GGA-PBEsol run on Sc4Zr3WN8 [R-3m] finished: shear modulus = 171 GPa, Young's modulus = 420 GPa